Calculated properties

With PET-OMat-S (machine-learned potential), we obtain for the (100) VCoNiSi₆ surface [I4mm, #107] (7.2 Å film) a specific surface energy of 1.41 J/m2.
With SevenNet-0 (machine-learned potential), we obtain for the (100) SrAg₂Sn₂ surface [I4/mmm, #139] (9.2 Å film) a specific surface energy of 0.50 J/m2.
With MACE-MPA-0 (machine-learned potential), we obtain for the (100) surface of SrFe2O3 [Cmmm] (3.8 Å film) a specific surface energy of 0.81 J/m2.
With MACE-MPA-0 (machine-learned potential), we obtain for the (110) surface of VMn [Pm-3m] (8.1 Å film) a specific surface energy of 2.66 J/m2.
Calculations on the (100) W₂Ga₅ surface [P4/mbm, #127] (9.1 Å film) with PET-MAD-S 1.6 (machine-learned potential) yield a specific surface energy of 1.64 J/m2.
With r2SCAN meta-GGA, we obtain for the (111) cubic PdSe₂ surface (7.2 Å film) (remark: doubtful: it includes the strain energy of another functional's geometry) a specific surface energy of 0.70 J/m2.
Calculations on the (100) surface of NbNi3 [Pmmn] (8.5 Å film) with DFT (PBE) yield a specific surface energy of 2.14 J/m2.
Calculations on the (100) tetragonal HfO₂ surface (7.1 Å film) with AM05 (remark: doubtful: it includes the strain energy of another functional's geometry) yield a specific surface energy of 1.11 J/m2.